{"compound": "Na₃OI", "space_group": "P6₃/mmc, #194", "method": "the study of doping limits (r²SCAN+rVV10, against HSE06's band edges)", "n-type doping limit below the conduction-band bottom [eV]": -0.47, "p-type doping limit above the valence-band top [eV]": 0.21}
{"compound": "CaNi9Si2", "space_group": "I41/amd", "method": "DFT (r2SCAN)", "bulk modulus [GPa]": 176}
{"compound": "NpI₃ (neptunium(III) iodide)", "space_group": "Cmcm, #63", "expt.": "formation enthalpy -120 kcal/mol (298 K)", "method": "r²SCAN+rVV10", "formation energy [eV/atom]": -1.4}
{"compound": "spinel manganese(II) chromite", "expt.": "saturation moment per atom 0.171 μB (spinel, net moment below Curie temperature, conical spiral structure)", "method": "r²SCAN+rVV10", "net magnetic moment [μB/atom]": 0.3}
{"compound": "Y₂Rh₃Sn₅", "space_group": "Cmc2₁, #36", "method": "r²SCAN+rVV10", "elongation of the equilibrium shape": 1.09, "flatness of the equilibrium shape": 1.016, "share of the equilibrium shape on its main form of face [%]": 17, "mean surface energy of the equilibrium shape [J/m²]": 1.34, "formation energy of a 5 nm particle [eV per atom]": -0.569, "sphericity of the equilibrium shape": 0.96}
{"compound": "BiNb2O6", "space_group": "C2/m", "method": "DFT (r2SCAN)", "flatness of the equilibrium shape": 1.82, "share of the equilibrium shape on its main form of face [%]": 39, "mean surface energy of the equilibrium shape [J/m²]": 0.327}
{"compound": "Mo₁₁CoSi₂₄(101) surface", "space_group": "P1, #1", "method": "DFT (r2SCAN)", "remark": "may be polar", "surface energy [J/m2]": 1.8}
{"compound": "LiAg(101) surface", "space_group": "I4₁/amd, #141", "method": "DFT (r2SCAN)", "adsorption energy of H by r2SCAN [eV]": -0.14, "adsorption energy of S by r2SCAN [eV]": -2.05, "adsorption energy of H less that of S by r2SCAN [eV]": 1.92}
{"compound": "Ti₃Rh₂Cd₃", "space_group": "P6̄2m, #189", "method": "DFT (r2SCAN)", "volume [Å³/atom]": 17}
{"compound": "NaGaTe₂", "space_group": "I4/mcm, #140", "method": "r²SCAN+rVV10", "density [g/cm³]": 5.10, "energy above competing phases [meV/atom]": -3, "cohesive energy [eV/atom]": 3.00}
{"compound": "SrSiTeO6", "space_group": "P312", "method": "DD-r²SCANH with spin-orbit coupling", "excess of the least direct gap over the band gap by DD-r2SCANH [eV]": 0.16}
{"compound": "Cu₂SnTeS₂", "space_group": "Imm2, #44", "system": "neutral missing Cu atom (VCu), in the copper-rich limit", "method": "DFT (r2SCAN)", "formation energy [eV]": 0.3}
{"compound": "Sc₃GaC", "space_group": "Pm3̄m, #221", "method": "DFT (r2SCAN)", "bulk modulus [GPa]": 108}
{"compound": "Bi₂SnS₄", "space_group": "R3̄m, #166", "method": "DFT (r2SCAN)", "volume [Å³/atom]": 27}
{"compound": "Ti₅VRh₆(123) surface", "space_group": "Immm, #71", "method": "DFT (r2SCAN)", "surface energy [J/m2]": 2.0}
{"compound": "Sr₂Sc₂Ge₂O", "space_group": "I4/mmm, #139", "method": "DFT (r2SCAN)", "density [g/cm³]": 4.48, "energy above competing phases [meV/atom]": -78, "cohesive energy [eV/atom]": 4.77, "states at Fermi level [per eV per atom]": 0.04}
{"compound": "CaCuZnGe₂(112) surface", "space_group": "I4̄m2, #119", "method": "DFT (r2SCAN)", "surface energy [J/m2]": 0.9}
{"compound": "Y₃Ni₂Al₉", "space_group": "Immm, #71", "method": "DFT (r2SCAN)", "computed band gap [eV]": 0.0}
{"compound": "Al₃₁S", "space_group": "P4mm, #99", "system": "spin-unpolarized", "method": "DFT (r2SCAN)", "formation energy [eV/atom]": 0.0}
{"compound": "MgCdFe2Ti2(PO4)6", "space_group": "R3", "system": "(01-15) surface", "method": "r²SCAN+U", "remark": "perhaps lowered by a distortion", "surface energy [J/m2]": 0.8}
{"compound": "LiCu₂PSe₄", "space_group": "Pmn2₁, #31", "method": "r²SCAN+rVV10", "mean surface energy of the equilibrium shape [J/m²]": 0.40, "flatness of the equilibrium shape": 1.082}
{"compound": "SrIn₂As₂", "space_group": "P6₃/mmc, #194", "method": "r²SCAN+rVV10", "bulk modulus [GPa]": 53}
{"compound": "ZrBe8Sn7As16", "space_group": "I-4", "method": "r²SCANh", "density [g/cm³]": 5.13, "energy above competing phases [meV/atom]": 51}
{"compound": "Zr4GaP", "space_group": "P4/mcc", "system": "(101) surface", "method": "r²SCAN+rVV10", "surface energy [J/m2]": 2.1}